Simulation summary

crystal & symmetry & case & theory & remark & result \\
\hline
Ca$_2$Sc$_2$CAs$_2$ & P$\bar{6}$m2 & - & RPBE & - & volume 24.1 Å³ per atom \\
4H-ZnS & P6$_3$mc & (0001) in-plane biaxial strain of +2.4% & DFT-PBE & - & energy relative to the unstrained cell 9.488 meV/atom; mean in-plane stress, positive in tension 3.216 GPa \\
Sr$_2$HfTiO$_6$ & Pmm2 & - & DFT-PBEsol & doubtful & electron effective mass 1.82 electron masses \\
Ga$_6$AlSb$_7$ & Imm2 & at 1.5 GPa & DFT (r2SCAN) & - & longest distance from Al to its first shell of neighbours 2.651 Å; change in volume -2.563 % \\
Ce2YScO6 & P3m1 & at 4 GPa & DFT-PBEsol & - & volume 13.1 Å³ per atom \\
CaLuVO$_4$ & Aem2 & - & DFT (r2SCAN) & - & magnetic moment 0.29 μB per atom \\
WReO6 & - & sheet & DFT-PBEsol & doubtful: it includes the strain energy of another functional's geometry & formation energy -1.81 eV per atom \\
TiSnS$_2$Se$_2$ & C2/m & +3% strain along the [010] axis, no transverse cell relaxation & vdW-DF & - & density of states within about 0.2 eV of the Fermi level 0.305 states/eV per atom; energy relative to the unstrained cell 6.222 meV/atom; uniaxial stress, positive in tension 2.502 GPa \\